r²SCAN+rVV10 gives NH2/α-cristobalite SiO2(101) with 4.9 OCH3 nm⁻² (undissociated, 0.61 molecules/nm²) (remark: at best metastable, as a reacted form is lower in r2SCAN+rVV10) a minimum H-bond length, adsorbate N-H···O (H···acceptor distance) of 2.19 Å and a largest N-H bond length change upon adsorption of 0.002 Å.